Formula; Symmetry; System; Theory; Remark; Result
V5Mo4Rh(101) surface; P4/mmm, tetragonal; 11.9 Å thin film; PBEsol; -; surface energy 3.26 J m⁻²
Ti2PtSiGe; Pmc21, orthorhombic; -; r2SCAN; -; formation energy per atom -0.82 eV atom⁻¹
Y3TiO6; R3, rhombohedral; -; MACE-MPA-0 (machine-learned potential); -; "G_H 55.49 GPa; E_Hill 146.9 GPa; ω_max(Γ) of the simulation cell 505.7 cm-1; Ti2O3–Y2O3 mixing energy (R-3c endmembers as reference) 51.25 meV atom⁻¹; ν_H 0.324; longitudinal sound velocity v_l (polycrystalline) 6.530 km/s"
monoclinic TaTe2; C2/m, monoclinic; Se_Te (site 3 of 3), 1 out of 18; rVV10; -; substitutional energy -0.73 eV
Co3NiGe8; C2; neutral Co-on-Ge antisite (site 1 of 4), 36-atom cell; r2SCAN; -; "mean radial displacement of the defect's first coordination shell (positive outward) -0.032 Å; max. displacement of host atoms 0.197 Å"
PbSnSTe(010) surface; Cm, monoclinic; 8.6 Å thin film; HSE06; -; conduction band minimum below the vacuum level 3.49 eV
Cd2HgZn3Se6; Cm, monoclinic; neutral Hg_Cd (site 1 of 2), 36-atom simulation cell, with respect to the elemental phases; rMS-RPBEl; doubtful: it includes the strain energy of another functional's geometry; E_f 0.82 eV
In5GaTeSe5; -; neutral Te_Se (site 2 of 5) in a sheet, 36-atom supercell; BEEF-vdW; -; conduction band minimum below the vacuum level 4.49 eV